We ran rev-vdW-DF2//r2SCAN+rVV10 on the reaction O-H* + CoCp(CO)2 → O-Co(CO)2* + CpH (first ligand exchange) on α-cristobalite SiO2(101) with single silanols (one OH per surface Si) at 4.9 per nm² (cell cross-section 1.63 nm² parallel to the surface) (remark: r2SCAN+rVV10 missed its lab check on barriers; a spin crossing wasn't calculated) and found that its activation barrier (from the adsorbed state) is 1.79 eV, its transition-state energy (relative to the separated reactants) is 1.10 eV, its reverse barrier (from the adsorbed products) is 0.64 eV and its overall barrier (largest rise from any state to a later one, desorption included) is 2.70 eV.